{"formula": "HgBiSb", "sg": "P3m1", "case": "(01-11) slab", "xc": "r2SCAN+rVV10", "surface energy [J/m2]": 0.45}
{"formula": "lithium lead triiodide", "sg": "R-3", "case": "(0001) slab", "xc": "r2SCAN", "surface energy [J/m2]": 0.00}
{"formula": "GdNi2Zn3", "sg": "P6/mmm", "case": "(30-31) surface", "xc": "r2SCAN", "surface energy [J/m2]": 1.50}
{"formula": "Cu₂ZnSnTe₃Se", "sg": "Cm", "case": "(100) slab", "xc": "r2SCAN+rVV10", "surface energy [J/m2]": 0.50}
{"formula": "cubic cobaltosic oxide", "case": "(100) slab", "xc": "r2SCAN", "remark": "may be polar", "surface energy [J/m2]": 1.84}
{"formula": "Y₂MgGe₂", "sg": "Cmmm", "case": "(111) slab", "xc": "r2SCAN", "surface energy [J/m2]": 1.03}
{"formula": "Nb₃GaN", "sg": "Cmcm", "case": "(001) slab", "xc": "r2SCAN", "surface energy [J/m2]": 2.37}
{"formula": "SmBi₃O₄Cl₄", "sg": "Pmm2", "case": "(011) slab", "xc": "r2SCAN", "surface energy [J/m2]": 0.52}
{"formula": "Ba₂Cu₂S₃", "sg": "C2/m", "case": "(10-1) slab", "xc": "r2SCAN", "surface energy [J/m2]": 0.42}
{"formula": "TiWSi", "sg": "P-62m", "case": "(10-11) surface", "xc": "r2SCAN", "surface energy [J/m2]": 2.63}
{"formula": "Fe5Pt3", "sg": "P4/mmm", "case": "(103) surface", "xc": "r2SCAN", "surface energy [J/m2]": 2.02}
{"formula": "Ba₇Sr₈TaO₄(O₂)₁₄", "sg": "P1", "case": "(111) slab", "xc": "r2SCAN", "surface energy [J/m2]": 0.44}
{"formula": "NiAs-type magnesium telluride", "sg": "P6₃/mmc", "case": "(10-10) slab", "xc": "r2SCAN+rVV10", "surface energy [J/m2]": 0.61}
{"formula": "InAsTe₃", "sg": "P2₁/c", "case": "(12-2) slab", "xc": "r2SCAN+rVV10", "surface energy [J/m2]": 0.25}
{"formula": "hexagonal gadolinium oxysulphide", "sg": "P-3m1", "case": "(01-11) slab", "xc": "r2SCAN+rVV10", "surface energy [J/m2]": 0.95}
{"formula": "yttrium disilicide", "sg": "Cmcm", "case": "(111) slab", "xc": "r2SCAN", "surface energy [J/m2]": 0.62}
{"formula": "NiPt8", "sg": "I4/mmm", "case": "(301) surface", "xc": "r2SCAN", "surface energy [J/m2]": 1.71}
{"formula": "La₂Ir₂Si", "sg": "C2/c", "case": "(100) slab", "xc": "r2SCAN", "surface energy [J/m2]": 1.04}
{"formula": "CdSc2Se4", "sg": "Fd-3m", "case": "(100) surface", "xc": "r2SCAN+rVV10", "remark": "may be polar", "surface energy [J/m2]": 0.77}
{"formula": "Sn2Te5", "sg": "C2/m", "case": "(100) surface", "xc": "r2SCAN+rVV10", "surface energy [J/m2]": 0.19}
{"formula": "AuGa₃(NO₂)₄(NO₃)₁₆", "sg": "C2", "case": "(11-1) slab", "xc": "r2SCAN+rVV10", "remark": "perhaps lowered by a distortion", "surface energy [J/m2]": 0.26}
{"formula": "LaNiCuSi₂", "sg": "I-4m2", "case": "(001) slab, no spin", "xc": "r2SCAN", "surface energy [J/m2]": 1.62}
{"formula": "La₂B₄O₉", "sg": "P-1", "case": "(110) slab", "xc": "r2SCAN", "surface energy [J/m2]": 0.80}
{"formula": "Hf₂NbAl", "sg": "Cmcm", "case": "(041) slab", "xc": "r2SCAN", "surface energy [J/m2]": 2.13}